Simulation summary

Q: What does PBEsol+DMFT give for Ti3AlGa (Cm)?
A: The largest local d moment surviving at long times in the paramagnet is 0.301 μ_B, the maximum short-time (τ = 0) d-shell moment is 1.678 μ_B and the quasiparticle mass renormalization is 1.273.